r²SCAN with HSE06 band edges predicts that interstitial O in HfW2O8 (P213) (in the growth that favours it most) has a formation energy with Fermi level in mid gap of 2.22 eV.